Simulation summary

- orthorhombic Mn₃Al₂B₂(100) surface in Cmmm, no. 65, 4.3 Å film: mTASK net magnetic moment μ 1.48 μ_B/atom
- PuBr3-type NdBr₃, free-standing 2D crystal, 1 layer: HSE06+D3(BJ) net magnetic moment μ 0.75 μ_B/atom
- URuGa in P-62m, (10-10) surface, 17.4 Å film: LDA net magnetic moment μ 0.46 μ_B/atom
- rhombohedral Fe₂PtNi(112̄0) surface in R3̄m, no. 166, 5.2 Å film: GGA-PBEsol net magnetic moment μ 1.69 μ_B/atom
- Ca2MnI6 in P-31m, sheet, 1 layer: SOGGA net magnetic moment μ 0.56 μ_B/atom
- tetragonal RbMnSe₂(100) surface in I4̄m2, no. 119, 7.9 Å film: vdW-DF-cx net magnetic moment μ 1.00 μ_B/atom
- layered perovskite Sr₂VO₄(100) surface, 7.6 Å film: vdW-DF net magnetic moment μ 0.14 μ_B/atom
- U4ReOsAl6 in P-3m1: rVV10 net magnetic moment μ 0.79 μ_B/atom
- RbUO3 in Pm-3m: HSE net magnetic moment μ 0.20 μ_B/atom
- rhombohedral Co₃NiCu₃(112̄0) surface in R3m, no. 160, 3.7 Å film: r²SCAN net magnetic moment μ 0.94 μ_B/atom
- tetragonal Co₈Ga in I4/mmm, no. 139: SOGGA net magnetic moment μ 1.29 μ_B/atom
- Ni3Fe in R-3m: HSE12s net magnetic moment μ 1.45 μ_B/atom [experimental value: Ni3Fe (Cu3Au type, Pm-3m): saturation moment per atom 1.2 μB (ordered, approximate)]
- orthorhombic MnAl(100) surface in Pmma, no. 51, 8.5 Å film: r²SCAN net magnetic moment μ 1.60 μ_B/atom
- orthorhombic Co₃B(100) surface in Pnma, no. 62, 12.7 Å film: r²SCAN net magnetic moment μ 1.12 μ_B/atom
- CoNiCu in P4mm, (110) surface, 5.2 Å film: GGA-PBEsol net magnetic moment μ 0.84 μ_B/atom
- V4O2HF7 in P1: vdW-DF2 net magnetic moment μ 0.57 μ_B/atom